NdTlS2 (#166) by r2SCAN+rVV10 → electron effective mass 0.86 mₑ
TiHfO4 (#13) by r2SCAN meta-GGA → electron effective mass 3.20 mₑ
Yb2O2CN2 (#164) by r2SCAN meta-GGA → electron effective mass 37.00 mₑ
InF4 (#12) by r2SCAN+rVV10 → electron effective mass 4.20 mₑ
Ba2NF (#164) by r2SCAN meta-GGA → electron effective mass 0.68 mₑ
SnSe (#107) by r2SCAN+rVV10 → electron effective mass 0.11 mₑ
ScAl3N4 (Cm) by r2SCAN meta-GGA → electron effective mass 0.34 mₑ
Zr3Mn2Se8 (#12) by r2SCAN+rVV10 → electron effective mass 0.49 mₑ
ZrSr7Si6O21 (#148) by r2SCAN meta-GGA → electron effective mass 0.53 mₑ
NiCuNa2F7 (#74) by r2SCAN+U → electron effective mass 2.40 mₑ
Au2Cs3Br11 (#14) by r2SCAN+rVV10 → electron effective mass 2.60 mₑ
MgTeO4 (#13) by r2SCAN meta-GGA → electron effective mass 0.40 mₑ
FeNaRb2OF5 (#107) by r2SCAN+U → electron effective mass 4.40 mₑ
TiLa3O4Cl5 (#62) by r2SCAN meta-GGA → electron effective mass 2.90 mₑ
V3OF11 (P21) by r2SCAN+U+rVV10 → electron effective mass 26.00 mₑ
YNdBr3 (#12) by r2SCAN+rVV10 → electron effective mass 1.80 mₑ
CdLiCsP2O7 (#26) by r2SCAN meta-GGA → electron effective mass 0.58 mₑ
Sr3Se2S (#164) by r2SCAN+rVV10 → electron effective mass 0.40 mₑ
K2Pb(SeO3)2 (R-3m) by r2SCAN meta-GGA → electron effective mass 0.49 mₑ
Na3Sc3USe8 (R-3m) by r2SCAN+rVV10 → electron effective mass 7.20 mₑ
ZrY3Cs3Se8 (#166) by r2SCAN+rVV10 → electron effective mass 0.68 mₑ
Mg2SeS (#115) by r2SCAN meta-GGA → electron effective mass 0.28 mₑ
Ti4Cr3SrO12 (#204) by r2SCAN+U → electron effective mass 1.20 mₑ
Cs2(C6HO4Cl2)2(C6H2O4Cl2)·6H2O (P-1) by r2SCAN+rVV10 → electron effective mass 10.00 mₑ
K2SiP2 (#72) by r2SCAN+rVV10 → electron effective mass 0.76 mₑ
AlYSe3 (#6) by r2SCAN+rVV10 → electron effective mass 0.71 mₑ
InKCl2F2 (#123) by r2SCAN meta-GGA → electron effective mass 0.42 mₑ
Mo2WTe6 (#156) by r2SCAN+rVV10 → electron effective mass 0.68 mₑ
IrLu2Ba3O9 (#164) by r2SCAN meta-GGA → electron effective mass 2.40 mₑ
Sn2Na3ClF6 (#167) by r2SCAN meta-GGA → electron effective mass 0.68 mₑ
C2H4N6O4 (#2) by r2SCAN+rVV10 → electron effective mass 9.90 mₑ
SmLi2SbS4 (#10) by r2SCAN meta-GGA → electron effective mass 0.46 mₑ